Computed values

* Zn substituting for Ni at the Σ3 (111)[1-10] symmetric tilt grain boundary in CsCl-type NiAl, 7.04 solute atoms per nm²: PBEsol + Landauer transport (remark: the same calculation in r2SCAN missed its lab check on pure metals' clean boundaries; may not be converged) impurity-induced excess boundary resistance (resistance × area) 0.245 fΩ m², RA product 0.924 fΩ m², 1 − T̄ (T̄ = mean electron transmission probability) 50.1 %, Landauer conductance per unit area 0.5418 ×10¹⁵ S/m²
* Σ11 (113)[1-10] symmetric tilt grain boundary in L1₂ Al3Sc with Ti at the Al site, 0.9 solute atoms per nm²: PBEsol + Landauer transport (remark: the same calculation in r2SCAN missed its lab check on pure metals' clean boundaries; the functionals differ widely on the added resistance; what a magnetic solute adds depends strongly on the functional; the functionals differ on the solute's moment; may not be converged) impurity-induced excess boundary resistance (resistance × area) -0.020 fΩ m², RA product 1.69 fΩ m², 1 − T̄ (T̄ = mean electron transmission probability) 49.3 %, Landauer conductance per unit area 0.2911 ×10¹⁵ S/m²
* F at the Σ3 (111)[1-10] symmetric tilt grain boundary (coherent twin) in fcc Al, substituting for Al, 2.89 solute atoms per nm²: LAK + Landauer transport (remark: the same calculation in r2SCAN missed its lab check on pure metals' clean boundaries; the solute hardly binds there; the solute's site lies off the boundary plane; may not be converged) impurity-induced excess boundary resistance (resistance × area) 0.209 fΩ m², RA product 0.344 fΩ m², 1 − T̄ (T̄ = mean electron transmission probability) 32.0 %, Landauer conductance per unit area 0.9327 ×10¹⁵ S/m²
* H at the symmetric Σ9 (221)[1-10] tilt GB in Ir (fcc), interstitial, 1.13 solute atoms per nm²: r²SCAN + Landauer transport (remark: this method missed its lab check on pure metals' clean boundaries; may not be converged) impurity-induced excess boundary resistance (resistance × area) 0.012 fΩ m², RA product 0.647 fΩ m², 1 − T̄ (T̄ = mean electron transmission probability) 55.9 %, Landauer conductance per unit area 0.8638 ×10¹⁵ S/m²
* B at the Σ5 (001) twist grain boundary in fcc Cu, interstitial, 1.56 solute atoms per nm²: LAK + Landauer transport (remark: the same calculation in r2SCAN missed its lab check on pure metals' clean boundaries; the solute changed the boundary's structure; may not be converged) impurity-induced excess boundary resistance (resistance × area) 0.042 fΩ m², RA product 0.198 fΩ m², 1 − T̄ (T̄ = mean electron transmission probability) 18.0 %, Landauer conductance per unit area 0.9058 ×10¹⁵ S/m²
* Zn impurity in a Σ7 [-111](321) symmetric tilt boundary of BCC Mo, substituting for Mo, 2.69 solute atoms per nm²: PBEsol + Landauer transport (remark: the same calculation in r2SCAN missed its lab check on pure metals' clean boundaries; may not be converged) impurity-induced excess boundary resistance (resistance × area) 0.242 fΩ m², RA product 0.981 fΩ m², 1 − T̄ (T̄ = mean electron transmission probability) 54.7 %, Landauer conductance per unit area 0.5579 ×10¹⁵ S/m²
* S at the Σ3 (111)[1-10] STGB in bcc W, interstitial, 5.75 solute atoms per nm²: PBEsol with spin–orbit coupling + Landauer transport (remark: the same calculation in r2SCAN missed its lab check on pure metals' clean boundaries; the solute changed the boundary's structure; the functionals differ widely on the added resistance; may not be converged) impurity-induced excess boundary resistance (resistance × area) 0.49 fΩ m², RA product 1.94 fΩ m², 1 − T̄ (T̄ = mean electron transmission probability) 60.6 %, Landauer conductance per unit area 0.3130 ×10¹⁵ S/m²
* Mg at the (10-13)[1-210] symmetric tilt grain boundary in hcp Ru, substituting for Ru, 2.25 solute atoms per nm²: r²SCAN + Landauer transport (remark: this method missed its lab check on pure metals' clean boundaries; may not be converged) impurity-induced excess boundary resistance (resistance × area) 0.191 fΩ m², RA product 0.509 fΩ m², 1 − T̄ (T̄ = mean electron transmission probability) 47.2 %, Landauer conductance per unit area 0.9275 ×10¹⁵ S/m²